Calculated properties

orthorhombic InCl (indium(I) chloride) [No. 63], -0.75% biaxial strain in the (001) plane
functional: DD-RSH-CAM
theoretical lowest direct band-gap energy E_dir: 2.030 eV

tetragonal intermetallic SrMg2PtGa [No. 107]
functional: r2SCAN
density: 5.801 g cm⁻³
average nearest-neighbour interatomic distance: 2.750 angstrom
a: 4.412 angstrom
unit-cell parameter c: 11.79 angstrom
average distance from the Pt site to its 5 nearest neighbors: 2.662 angstrom

orthorhombic yttrium lutetium tantalum oxide YLu2TaO7 [No. 63]
functional: GAM
remark: doubtful
electron band mass: 1.56 m0

orthorhombic intermetallic NbMo2Al [No. 40]
functional: PBEsol
remark: without LO-TO splitting
highest optical phonon frequency at Γ: 338 1/cm

cubic sodium yttrium oxide Na3YO3 [No. 221]
functional: PET-OMAD-S (machine-learned potential)
bulk modulus K: 88 GPa

tetragonal intermetallic MgPt6Ga [No. 123]
functional: PBEsol
ρ(300 K): 20.2 μΩ-cm

tetragonal indium aluminum arsenide InAl2As3 [No. 119]
functional: PET-OMAD-S (machine-learned potential)
bulk modulus K: 63 GPa

orthorhombic intermetallic Zr3Zn [No. 47]
functional: optB86b-vdW
density of states N(E) averaged over approximately EF ± 0.2 eV: 0.990 states/eV per atom

trigonal SrNiSeO6 [No. 149], on the lattice of SrNiTeO6
functional: HLE16
remark: doubtful
⟨ε∞⟩: 6.313
long-wavelength refractive index n∞ averaged over polarisation directions: 2.513

Mg3Ni2Cu [Cmmm]
functional: HSE06
heat of formation: -0.13 eV atom⁻¹

rhombohedral In2PSb [No. 160]
functional: LDA
heat of formation: -0.10 eV atom⁻¹

trigonal InGa3Te3S [No. 156], -1% biaxial strain in the (0001) plane
functional: rVV10
mean atomic volume: 30.3 Å³ per atom

trigonal intermetallic CaScNi2Ga2 [No. 164]
functional: HSE06
mean atomic volume: 18.1 Å³ per atom

tetragonal intermetallic Ba5In [No. 123], +1.2% biaxial strain in the (100) plane
functional: PBEsol
min. optical phonon freq. at Γ (imag. as negative): 23.33 1/cm

monoclinic intermetallic FeAuBi3 [No. 11]
functional: PBEsol
polycrystalline shear wave velocity: 1.321 km s⁻¹
ΘD (elastic): 153.0 K

AlLaZnIn2 [I-4m2]
functional: r2SCAN
density: 6.452 g cm⁻³
average nearest-neighbour interatomic distance: 2.874 angstrom
a: 4.546 angstrom
unit-cell parameter c: 11.48 angstrom
average distance from the Al site to its 4 nearest neighbors: 2.718 angstrom

orthorhombic intermetallic CuAgIn4Sn4 [No. 38]
functional: r2SCAN
remark: doubtful: it relaxed to a cell whose proportions differ from the given one's by over 8%
mean atomic volume: 24.2 Å³ per atom

monoclinic VCl2 (vanadium(II) chloride) [No. 12]
functional: HSE06+D3(BJ)
net spin moment: 0.00 Bohr magnetons per atom

tetragonal intermetallic ZrHfAg [No. 129]
functional: PBEsol
elastic modulus C33: 146.7 GPa
elastic modulus C44: 63.60 GPa
orientationally averaged unscreened plasma frequency: 4.177 eV
ωp (basal plane): 4.426 eV
bare c-axis plasma frequency ωp,c: 3.627 eV
product of resistivity and electron mean free path, averaged over directions: 11.97 10⁻¹⁶ Ω m²

monoclinic intermetallic Cd3Pt6CoNi2 [No. 12]
functional: r2SCAN
theoretical VBM–CBM gap: 0.00 eV

trigonal nickel indium antimonide Ni9InSb2 [No. 164]
functional: AM05
remark: doubtful: it includes the strain energy of another functional's geometry
Ni3In–Ni3Sb mixing energy (Pm-3m endmembers as reference): -34.96 meV/atom

tetragonal BeCu2SiTe4 [No. 82]
functional: r2SCAN
theoretical lowest direct band-gap energy E_dir: 1.117 eV

CdIn2S4 [P-42m]
functional: r2SCAN
density: 4.282 g cm⁻³
average nearest-neighbour interatomic distance: 2.491 angstrom
a: 5.591 angstrom
unit-cell parameter c: 5.834 angstrom
average distance from the In site to its 4 nearest neighbors: 2.483 angstrom
experiment: CdIn2S4 (spinel, Fd-3m): density 4.934 g/cm³ (X-ray density)

orthorhombic intermetallic SrMg3Ga [No. 63]
functional: r2SCAN
density: 2.859 g cm⁻³
average nearest-neighbour interatomic distance: 2.899 angstrom
a: 6.568 angstrom
lattice parameter b: 12.48 angstrom
unit-cell parameter c: 6.528 angstrom
average distance between Ga and its 4 nearest neighbours: 2.788 angstrom